First-principles data

amorphous Si3N4 with 4.3 NH2 and 4.3 NH per nm², reaction N-[C3H7Cl2Si]* + MoO2Cl2 → N-MoOCl2(O[C3H7Cl2Si])* at a full inhibitor layer of trichloro(propyl)silane (bound by Si(nPr)Cl3 + H* → SiC3H7Cl2* + HCl; 2.6 per nm²), 1.16 nm² cell / r2SCAN+rVV10 (remark: not checked against measurements; its edge-sharing tetrahedra may be unusually reactive; one patch of a glass that a learned potential made; the slab has a lower form; the top may be a constrained point on the way into the layer) / apparent barrier (transition state vs. separated reactants): 1.68 eV / activation barrier from the adsorbed state: 2.23 eV
amorphous HfO2 with 6.7 OH/nm², reaction O-H* + Ru(EtCp)2 → O-Ru(EtCp)* + EtCpH (Ru(EtCp)2 = bis(ethylcyclopentadienyl)ruthenium) at a full inhibitor layer of (dimethylamino)trimethylsilane (bound by SiMe3(NMe2) + H* → SiC3H9* + C2H7N; 2.5 per nm²), less one molecule per cell,, 1.19 nm² of surface per supercell / ωB97M-V//r2SCAN+rVV10 (remark: not checked against measurements; from a constrained structure, not a true saddle; one patch of a glass that a learned potential made) / apparent barrier (transition state vs. separated reactants): 1.53 eV / activation barrier from the adsorbed state: 2.75 eV / TS energy on the inhibited surface relative to that on the uninhibited surface, each at its best site: 0.62 eV
gaseous Mo(O)EtCl, name: chloro(ethyl)oxomolybdenum / PBE0-D3(BJ)//ωB97X-D3(BJ) (remark: not checked against measurements) / vertical photodetachment energy of the anion in its rearranged form: 2.42 eV
O2* → 2 O* on N/Ti-terminated TiN(100) / harmonic transition-state theory on r2SCAN+rVV10//rev-vdW-DF2 (remark: the same calculation in rev-vdW-DF2 missed its lab check on barriers; no saddle was found on the path) / log10 of the forward rate coefficient in s⁻¹ at 200 °C: 13.0 / log10 of the forward rate coefficient in s⁻¹ at 300 °C: 13.0 / log10 of the forward rate coefficient in s⁻¹ at 400 °C: 13.1 / base-10 logarithm of the per-site reverse rate constant in s⁻¹ at 300 °C and unit coverages: -17.3 / base-10 logarithm of the reactive sticking coefficient at 300 °C: 0.0
amorphous oxide with a metal composition of In:Ga:Zn = 1:2:1, Ga atom (bonded to 4 O; 3.37 Å from the defect) at interstitial H (charge +1; as a hydroxyl; nearest metals Zn at 2.4 Å, In at 2.6 Å, In at 2.6 Å, Ga at 2.9 Å and Ga at 3.0 Å) / DFT (r2SCAN) (remark: not checked against measurements; a learned potential made the glass; without the cell's charged background, about 0.2 eV higher per unit of positive charge; with the core hole its sign may differ) / initial-state gallium 1s core-electron binding energy minus its mean value in the film without defects: 0.29 eV / ΔE_B(Ga 1s, initial state) with respect to the same site in the defect-free cell: 0.11 eV
an O vacancy with added Cl near the interface of amorphous Al2O3 on amorphous InGaZnO4, 1.5 Å into the amorphous InGaZnO4 from interface 1 / hybrid DFT (HSE06) (remark: one site in one model) / net spin magnetic moment in charge state +1: 0.00 μ_B / Cl–Ga bond length, the shortest bond of the Cl atom, in charge state +1: 2.327 angstrom / IAO-based partial atomic charge on Cl at total charge +1: -0.14 e
clean Si(100)-p(2×2) with buckled dimers, etch step (*Si)2(*SiCl)SiCl → (*Si)2SiCl2 + *Si (Cl moving from its neighbour; once the site has reacted with 1 Cl2), periodic surface cell, 1.18 nm² in area / r2SCAN+rVV10 (remark: this method missed its lab check on barriers) / forward activation energy: 1.83 eV
amorphous Hf2Si2O5N2, reaction Si-N + H2O → Si-OH + H-N of one molecule with one Si-N bond, at one 1.7 Å bond picked as typical, with the attacked Si bonded to 2 O and 2 N, and the leaving N to 3 Si at angles of 122° and 123° to the bond / r2SCAN+rVV10 (remark: a learned potential made the glass; other bonds change too; the highest of 2 saddles; rough, as the saddle's unstable mode wasn't resolved; the attacked bond doesn't fully break; a higher saddle may lie on the way) / ΔZPE‡ relative to the separated gas molecule and glass host: 0.07 eV